Simulation summary

Cd2ZnSeTe2 (P3m1), +1.6% biaxial strain in the (10-10) plane, other dimensions held by PBE (remark: doubtful: it includes the strain energy of another functional's geometry) -> strain-induced change in total energy -8.107 meV/atom
CdHgS2 (R3m), +1% uniaxial strain along [11-20] by PET-MAD-S 1.6 (machine-learned potential) -> strain-induced change in total energy 0.301 meV/atom, uniaxial stress σ (positive in tension) 0.374 GPa
ordered Mg0.25Cd0.25Zn0.5O (No. 160), (0001) in-plane biaxial strain of +0.75% by SevenNet-0 (machine-learned potential) -> strain-induced change in total energy 0.870 meV/atom, half-trace of the in-plane stress tensor (compression negative) 1.373 GPa
Ti2SiTe6 (No. 12), (001) in-plane biaxial strain of +2% by PBE+D3(BJ) (remark: doubtful) -> strain-induced change in total energy 6.077 meV/atom